Computed values

DFT (PBEsol) run on VCa3O4 (Pm-3m, No. 221) (remark: doubtful) finished: hole eff. mass (directional harmonic avg.) = 3.333 m_e